PdNiSi₂ [Pmmn] | GGA-PBEsol (remark: without LO-TO splitting) | highest Γ-point phonon frequency 418 cm-1
MgCdZnO₃ [P3m1] | SevenNet-0 (machine-learned potential) (remark: without LO-TO splitting) | highest Γ-point phonon frequency 507 cm-1
In₂AlAs₂Sb [Imm2] | SevenNet-0 (machine-learned potential) (remark: without LO-TO splitting) | highest Γ-point phonon frequency 303 cm-1
GeSi₂C₂Sn [Imm2] | PET-OMat-S (machine-learned potential) (remark: without LO-TO splitting) | highest Γ-point phonon frequency 844 cm-1